Computed values

[PBE+U] rhombohedral MnHfO₃ in R-3, No. 148: conduction-band effective mass = 0.43 m_e
[MACE-MPA-0 (machine-learned potential)] MnFe7B4 in Cmm2: frequency of the lowest Γ-point optical mode (negative values denote imaginary frequencies) = 58.80 cm⁻¹
[AM05] trigonal TiO₂ in P3₁21, No. 152: theoretical smallest valence-to-conduction band gap at the same k-point = 3.475 eV; vs experiment: TiO2 (anatase, I41/amd): smallest direct gap = 3.5 eV
[PET-OMat-S (machine-learned potential)] tetragonal TaWCo₆ in P4/mmm, No. 123: frequency of the lowest Γ-point optical mode (negative values denote imaginary frequencies) = 121.1 cm⁻¹
[MACE-MPA-0 (machine-learned potential)] orthorhombic FePt₃Pd₂ in Pmmm, No. 47: Hill shear modulus = 70.59 GPa, Young's modulus (Voigt–Reuss–Hill average) = 190.3 GPa
[DFT-LDA] trigonal ScGaAlN₃ in P3m1, No. 156: harmonic mean of the directional hole effective masses = 0.697 m_e, Hill shear modulus = 152.8 GPa, Young's modulus (Voigt–Reuss–Hill average) = 379.9 GPa, elastic constant C11 = 495.7 GPa, elastic constant C12 = 141.0 GPa
[RPBE+U] Mn2PCl in P3m1, spins alternating (11-20) planes: average DOS within approximately ±0.2 eV of the Fermi level = 0.270 states/eV per atom, maximum local spin moment = 4.211 Bohr magnetons
[GGA-PBE] hexagonal ZrWN₂ in P-6m2, No. 187, +1% uniaxial strain along [0001]: average DOS within approximately ±0.2 eV of the Fermi level = 0.183 states/eV per atom, avg. Fermi velocity vF = 2.851 10⁵ m/s, total energy per atom referenced to zero strain = 1.180 meV/atom, uniaxial normal stress (compression negative) = 3.867 GPa